| Crystal | Space group | Theory | Volume [Å³/atom] |
|---|---|---|---|
| orthorhombic HoCl2F | Immm, No. 71 | r2SCAN+rVV10 | 24.0 |